With r2SCAN+rVV10, we obtain for the orthorhombic Mo₂C(101)/hexagonal Pt₂Si₃(0001) interface a work of separation of 3.95 J/m², a shortest distance across of 2.40 Å and a contact potential of -0.321 eV.